Crystal; Symmetry; System; Functional; Remark; Result
the gas-phase dissociative ionization e⁻ + IrOBr → IrBr + O⁺ + 2 e⁻; -; -; CCSD(T)//ωB97X-D3(BJ); "not checked against measurements; a large triples correction; spin-contaminated"; thermochemical reaction threshold ΔE(0 K) 18.85 eV
O-site F dopant in amorphous InGaZnO (In/Ga/Zn = 5/1/6); -; at an O site originally bonded to In at 2.14 Å, In at 2.20 Å, In at 2.21 Å, Fermi level at the conduction band minimum, against ½F2 and ½O2; HISS; "a learned potential made the glass; not checked against measurements; one site in one model"; E_form, charge state +1 -1.47 eV
the hcp Ru(0001) / D022 Al3Ti(112) junction; -; listed from the bottom up, matched at 13:3 surface cells, strained by up to 2%, each crystal's close-packed rows turned from the last one's by 21°; LAK + Landauer transport; "the same calculation in r2SCAN missed its lab check on sharp joins of pure metals; an idealized interface"; "AR 1.62 fΩ m²; mean probability of electron backscattering into the lower Ru for incidence from that side 79.7 %; mean reflection probability, electrons incident from upper Al3Ti 32.9 %; Landauer–Büttiker conductance per unit area 0.3465 ×10¹⁵ S/m²"
manganese atom replacing aluminum at the Σ3 [1-10](111) symmetric tilt grain boundary in IrAl of CsCl type; -; one solute atom per 0.62 nm²; RPBE; "not checked against measurements; the fracture surfaces are metastable"; Rice-Wang change in work of separation per solute atom, solute left in its as-cleaved position (negative if embrittling) 0.34 eV
Cu; Fm-3m; atomic oxygen adsorbed on the (100) surface, unreconstructed, with the step along [011], on the vicinal (9 -1 1) surface with terraces 11.4 Å wide, one O per 7.6 Å of step; DFT-PBEsol; "not checked against measurements; sensitive to the k-mesh; the binding is too near zero to tell its sign"; "terrace-to-step segregation energy (lowest-energy site on each, positive for enrichment at steps) 0.01 eV; change in step energy per unit length on moving O from the terrace to the step -2 meV/Å; log₁₀ of the step/terrace Boltzmann population ratio per site at 25 °C (lowest-energy site of each, dilute limit) 0.2; log₁₀ of the step/terrace Boltzmann population ratio per site at 200 °C (lowest-energy site of each, dilute limit) 0.1; log₁₀ of the step/terrace Boltzmann population ratio per site at 400 °C (lowest-energy site of each, dilute limit) 0.1"
bare W(110); -; "reaction [C4H7O]* + Mo(CO)6 → [C4H7O]Mo(CO)5* + CO at a full inhibitor layer of butanal (bound by butanal → C4H7O* + ½ H2; 4.0 per nm²), 1.48 nm² cell"; rev-vdW-DF2//r2SCAN+rVV10; not checked against measurements; ΔE_r for forming the adsorbed products from the non-interacting reactants 1.57 eV
A-La2O3; -; Ag_{La}; G0W0 from r2SCAN + r2SCAN relaxation energies; "less sure for a partly filled d or f shell; r2SCAN misplaces the host's 4f levels; the host's gap may be too narrow; not converged with the cell's size; not checked against measurements"; (2-/0) CTL above the VBM 1.56 eV
amorphous multicomponent oxide with In, Ga and Zn cations in a mole ratio of 3:2:1; -; O atom (bonded to 1 In, 1 Ga and 1 Zn at 1.86 to 2.13 Å), defect-free, quenched sample 2; r2SCAN with semicore states; "such values missed their lab check; a learned potential made the glass"; ¹⁷O QCC (C_Q) 3.35 MHz
reaction Ti(CH3CH(CH3)O)3(NH3)* → Ti(CH3CH(CH3)O)3* + NH3* on N/Ti-terminated TiN(100); -; -; harmonic transition-state theory on rev-vdW-DF2; "this method missed its lab check on barriers; the saddle is mainly another motion than the bond's breaking"; "log10 of the rate constant of the forward reaction in s⁻¹ at 200 °C 10.0; log10 of the rate constant of the forward reaction in s⁻¹ at 300 °C 10.6; log10 of the rate constant of the forward reaction in s⁻¹ at 400 °C 11.0; log10 of the reverse rate coefficient in s⁻¹ per surface site at 300 °C, for unit coverages of the reacting species 9.3"
the gas-phase dissociative electron attachment e⁻ + WO2S → WO2 + S⁻; -; -; CCSD(T)//ωB97X-D3(BJ); not checked against measurements; thermochemical reaction threshold ΔE(0 K) 2.37 eV
α-cristobalite SiO2(101) with 4.9 single silanols per nm²; -; "reaction O-HfCl2(OH)* + H2O → O-HfCl(OH)2* + HCl (co-reactant's ligand exchange; following O-H* + HfCl4 → O-HfCl3* + HCl and then O-HfCl3* + H2O → O-HfCl2(OH)* + HCl; the grafted Hf is bonded to one O and one OH of the surface), 1.63 nm² cell"; rev-vdW-DF2//r2SCAN+rVV10; r2SCAN+rVV10 missed its lab check on barriers; "E_a from the adsorbed state 0.95 eV; TS energy vs. separated reactants 0.11 eV; reverse activation barrier measured from the adsorbed final state 0.17 eV; E_a,overall incl. desorption (largest energy increase from any state to a later one) 1.11 eV"
the transition state of the gas-phase protolysis AlH(CH3)2 + HCl → AlH(CH3)Cl + CH4; -; singlet path; ωB97X-D3(BJ); -; "absolute frequency of the imaginary mode 646 cm⁻¹; Hirshfeld group charge Q of the atoms originating from the first reactant -0.05 e"